First-principles data

According to r²SCAN, HgSb2 (#141) (remark: doubtful) has a density of states N(E) averaged over approximately EF ± 0.2 eV of 0.349 states/eV per atom.

According to HSE06+D3(BJ), ZrTe2 (#166) has a density of states N(E) averaged over approximately EF ± 0.2 eV of 0.145 states/eV per atom.